[DFT-PBE] hexagonal ZrMoN2 (P-6m2, #187), -1.5% biaxial strain in the (0001) plane: cell volume per atom = 11.0 Å³/atom
[SCAN] monoclinic Cs4Sb3Br3 (Cm, #8) (remark: doubtful: it includes the strain energy of another functional's geometry): E_form = -1.13 eV/atom
[revPBE] monoclinic ordered Mg0.5Cd0.25Zn0.25Se (Pm, #6): cell volume per atom = 27.6 Å³/atom
[DFT-PBE] BiSbS3, 2D sheet, on the lattice of BiSbSe3 (remark: doubtful): electron affinity χ = 5.66 eV
[PET-OMAD-S (machine-learned potential)] trigonal In3NPAs (P3m1, #156): lowest zone-center optical phonon frequency (negative if imaginary) = 37.02 cm^-1
[DFT-PBE] layered Cs3Sb2I9, +1.6% biaxial strain in the (0001) plane: ΔE vs. the undeformed cell = 1.014 meV/atom, mean biaxial stress (tension positive) = 0.204 GPa
[PBE+rVV10L] CdI2-type MgBr2 (P-3m1): cell volume per atom = 27.4 Å³/atom
[DFT-PBE] O3-NaScO2 (R-3m), +1.2% uniaxial strain along [0001]: ΔE vs. the undeformed cell = 0.759 meV/atom, uniaxial stress (tension positive) = 1.916 GPa
[MACE-MPA-0 (machine-learned potential)] trigonal Ta2Ge (P-3m1, #164): cell volume per atom = 17.8 Å³/atom
[DFT-r2SCAN] SiO2 (C2/c), -2.25% uniaxial strain along [100], other dimensions held: electron band mass = 0.53 m₀; vs observed: SiO2 (amorphous): electron mass = 0.5 m_e (film, tunnelling effective mass, thermally grown thin oxide, Fowler-Nordheim tunnelling)
[DFT (LDA)] monoclinic TaNbCN (Pm, #6), +3% uniaxial strain along [100], other dimensions held: electronic density of states near the Fermi level (within about 0.2 eV) = 0.575 states/eV per atom
[PBE+D3(BJ)] trigonal Ta4RuS8 (P-3m1, #164): cell volume per atom = 17.3 Å³/atom
[DFT (LDA)] tetragonal Ti2RhAl (P4/mmm, #123) (remark: doubtful: it includes the strain energy of another functional's geometry): E_form = -0.53 eV/atom
[SevenNet-0 (machine-learned potential)] rhombohedral MgZn2O3 (R3, #146), at 15 GPa: cell volume per atom = 11.2 Å³/atom
[GFN1-xTB (tight binding)] fluorite-type CoSi2 (remark: without LO-TO splitting): maximum zone-center phonon frequency (no LO-TO splitting) = 336 cm^-1
[Stillinger-Weber (force field)] wurtzite GaN, -2% biaxial strain in the (0001) plane: ΔE vs. the undeformed cell = 12.00 meV/atom, mean biaxial stress (tension positive) = -8.563 GPa